Calculated properties

Crystal & Space group & System & Method & DOS near E$_{F}$ (about ±0.2 eV) [states/eV per atom] \\
\hline
La$_{2}$Ni$_{2}$Ga & C2/c, monoclinic & (010) slab, 11.0 Å film & EV93 & 0.834 \\
Ag$_{2}$CuSnTe$_{4}$ & I$\bar{4}$2m, tetragonal & (100) slab, 15.3 Å film & BEEF-vdW & 0.425 \\